At the r²SCAN level, B3 magnesium monosulfide shows a density of 2.06 g/cm³, an energy above competing phases of 31 meV/atom and a cohesive energy of 3.98 eV/atom. Measurements on MgS (Fm-3m) find a cohesive energy of 185 kcal/mol (six-coordinate structure). Measurements on MgS (cubic, Fm-3m) find a density of 2.68 g/cm³ (298 K).

At the revTPSS level, InPt in C2/m, No. 12 shows a density of 13.96 g/cm³ and a states at Fermi level of 0.33 per eV per atom.

At the rev-vdW-DF2 level, PdTe4 in Pmna, No. 53 shows a density of 7.29 g/cm³, an energy above competing phases of 63 meV/atom and a states at Fermi level of 0.43 per eV per atom.

According to r²SCAN+rVV10, scheelite erbium vanadate has a density of 6.88 g/cm³ and an energy above competing phases of 5 meV/atom.